Calculated properties

A hafnium–oxygen defect pair (Hf_Al–O_N) in AlN (charge -1, spin 1/2, about Cs symmetry, nucleus: Al with 4 N at 1.86 to 1.90 Å, 3.32 Å from the atom with the most spin, mean of 2 alike) was studied in DD-PBE0 on HSE06 geometries (remark: the isotropic part lacks core polarization), where its ²⁷Al Fermi contact coupling A_iso equals 27.4 MHz and its ²⁷Al dipolar hyperfine coupling b (A∥ = a_iso + 2b) equals 1.55 MHz. interstitial H in amorphous Sn-Zn oxide (Sn:Zn = 1:1) (155-atom sample no. 2) was studied in r2SCAN + transition-state theory (remark: a learned potential made the glass; the activation energy is too high, to judge by measurements on In-Ga-Zn oxides), where its log10 D (cm²/s) at 100 °C, q = +1 equals -16.9, its log10 D (cm²/s) at 200 °C, q = +1 equals -13.8, its log10 D (cm²/s) at 300 °C, q = +1 equals -11.9 and its log10 D (cm²/s) at 400 °C, q = +1 equals -10.5. Within r2SCAN-D4/SMD//B3LYP-D4, Si-Si oxidation by ClO⁻(aq) at SiF2-Si (edge of H-passivated Si10 cage, Si(100) cluster model) (oxidation in a single elementary step, 1 molar etchant, 3 more waters included explicitly) (remark: this method missed its lab check) is found to have a ΔG(separated reactants → reactant complex) at 25 °C of 34.8 kJ mol⁻¹ and a Gibbs free energy change from the separated reactants to the product complex at 25 °C of -459.1 kJ mol⁻¹. Within PBEsol on HSE06 geometries, a calcium–germanium defect pair (Ca_Y–Ge_Y) in cubic Y2O3 (charge +2, spin 1, on the Y site with 6 O at a mean 2.28 Å and the Y site with 6 O at a mean 2.28 Å, about C1 symmetry, nucleus: Y with 6 O at 2.20 to 2.46 Å, 4.7 Å from the atom with the most spin) is found to have a ∫(ρ↑ − ρ↓) dV over the atom's Voronoi cell of -0.011 electrons. NiCl2(g) + (CH3)2NNH2(g) → Ni(CH3N(CH3)NH)Cl(g) + HCl(g) was studied in collision-limit rate theory on ωB97M-V//ωB97X-D3(BJ) (remark: this method missed its lab check on rates; no saddle was found, and the real rate may be far lower; a ground state's spin is unsure; the pair may be trapped as a complex), where its log10 per-collision reaction probability (upper bound, 100 °C, high-pressure limit) equals -5.8, its log10 per-collision reaction probability (upper bound, 200 °C, high-pressure limit) equals -4.6, its log10 per-collision reaction probability (upper bound, 300 °C, high-pressure limit) equals -3.8 and its log10 per-collision reaction probability (upper bound, 400 °C, high-pressure limit) equals -3.2. An O atom (bonded to 1 In and 3 Zn; 3.73 Å from the defect) at an O vacancy (charge +2; the missing O was bonded to 2 In and 2 Zn; nearest metals In at 2.2 Å, Zn at 2.2 Å, In at 2.4 Å, Zn at 2.5 Å and Zn at 3.2 Å) in indium zinc oxide (amorphous, 1 In per 5 Zn) was studied in LAK on r2SCAN geometries (remark: such values missed their lab check; a learned potential made the glass; the structure isn't a minimum in HSE06), where its ¹⁷O NMR quadrupolar coupling parameter C_Q equals 1.83 MHz. tetragonal (P42/nmc) HfO2 with Sc on 6.25% of the cation sites and compensating vacancies on 1.56% of the O sites (clamped to the polar phase's (001) plane at -1% biaxial strain, in its own lowest orientation, one quasi-random Hf30Sc2O63 cell) was studied in r²SCAN (remark: the same calculation in r2SCAN+rVV10 missed its lab check), where its ΔE vs. polar Pca21 film equals 62.3 meV per formula unit. the reaction Ir(cod)(Cp)* → Ir(Cp)* + cod* on Ir(111) precovered with 7.4 O per nm² (1.61 nm² cell, cod: 1,5-cyclooctadiene) was studied in r2SCAN+rVV10//rev-vdW-DF2 (remark: the same calculation in rev-vdW-DF2 missed its lab check on clean surfaces' barriers; any barrier to entering the layer is left out; DFT didn't follow the whole path), where its energy of the activated complex relative to the reactant in the gas phase equals -0.27 eV. interstitial H in amorphous In-Al-Zn-O with an In:Al:Zn atomic ratio of 3:1:2 (mean of the values at the individual sites) was studied in DD-PBE0 + transition-state theory with r2SCAN prefactors (remark: a learned potential made the glass; not checked against measurements; in r2SCAN it would probably ionise first at some sites), where its order of magnitude (log10) of the per-second rate of the lowest-barrier H hop among the metals at 100 °C, charge state -1 equals 2.9, its order of magnitude (log10) of the per-second rate of the lowest-barrier H hop among the metals at 250 °C, charge state -1 equals 5.7 and its order of magnitude (log10) of the per-second rate of the lowest-barrier H hop among the metals at 400 °C, charge state -1 equals 7.3. Within rev-vdW-DF2, Rh(acac)(cod) adsorbed on Rh(100) (acac: acetylacetonate, cod: 1,5-cyclooctadiene) (remark: this method missed its lab check; some starts fell apart, so it may be short-lived) is found to have an energy of adsorption (negative = exothermic) of -3.26 eV and a ΔE_form (ref. Rh(s), CH4(g), H2O(g), H2(g)) of 10.28 eV. Within transition-state theory on r2SCAN+rVV10, a single Al adatom on the Al_0.75Mg_0.25 surface alloy on Al(111) (alloyed in the top layer only) (remark: not checked against measurements; the added element's arrangement is assumed) is found to have a Γ_hop per path in the easiest direction at 25 °C of 3.8 s⁻¹, a Γ_hop per path in the easiest direction at 100 °C of 1200 s⁻¹, a Γ_hop per path in the easiest direction at 250 °C of 840000 s⁻¹ and a Γ_hop per path in the easiest direction at 400 °C of 3.2e+07 s⁻¹. An O atom (bonded to 3 In and 1 Zn; 3.58 Å from the defect) at interstitial H (charge -1; as H on metal; nearest metals Zn at 1.9 Å, In at 1.9 Å, Zn at 1.9 Å, Zn at 3.2 Å and Zn at 3.2 Å) in indium zinc oxide (amorphous, 1 In per 2 Zn) was studied in HSE06 on r2SCAN geometries (remark: such values missed their lab check; a learned potential made the glass; usually not the lowest form at this charge; includes a lasting rearrangement of the glass), where its ¹⁷O NMR quadrupolar coupling parameter C_Q equals -2.53 MHz. The substitutional Mo-Mo pair on Cu sites in cubic Cu (space group Fm-3m) (supercell with 108 lattice sites) was studied in RPBE on rescaled r2SCAN geometries (remark: the same calculation in r2SCAN missed its lab check on indium's pairs in Cu and Ag; the interaction reaches far, so further shells and periodic images may matter), where its binding energy of the lowest-energy configuration found (positive = attractive) equals 1.166 eV. the aqueous conversion of [WF2(OH)2(H2O)2] (distorted octahedral, triplet) to [WOF2(H2O)3] (octahedral, singlet) (mass-balanced with liquid-phase water) was studied in PBE0-D3(BJ)/SMD//B3LYP-D4 with no outer waters (remark: not checked against measurements), where its standard Gibbs energy change (ΔG°, 25 °C) equals 63.1 kJ mol⁻¹. Within DD-PBE0 on HSE06 geometries, Mg on B's site in h-BN (space group P63/mmc) (at the measured lattice, charge 0, spin 1/2, about C1 symmetry, nucleus: B with 3 N at 1.42 to 1.45 Å, 1.42 Å from the atom with the most spin) is found to have an a_iso(¹¹B) of -15.1 MHz, a dipolar hyperfine coupling T of ¹¹B (A∥ = a_iso + 2T) of 4.48 MHz, a boron-11 quadrupole coupling constant (QCC) of 3.70 MHz and a ∫(ρ↑ − ρ↓) dV over the atom's Voronoi cell of 0.002 electrons. Within HSE06 on r2SCAN geometries, a Ga atom (with a share of the trapped electrons; neighbours O at 1.89, 1.92 and 1.93 Å; nearest metal Zn at 2.37 Å; 3.08 Å from the defect) at an O vacancy holding one H (charge -1; as H on metal; the missing O was bonded to 2 Ga and 2 Zn; nearest metals Zn at 1.8 Å, Zn at 2.2 Å, Ga at 2.7 Å, Ga at 3.1 Å and Ga at 3.4 Å) in amorphous 1:3:6 indium-gallium-zinc oxide (remark: such values missed their lab check; a learned potential made the glass; it may ionize in a larger cell; metals trap two of the electrons, and in HSE06 such forms are almost never as stable as charge +1) is found to have a ⁷¹Ga quadrupolar coupling constant C_Q of -23.0 MHz and a ηQ of 0.35.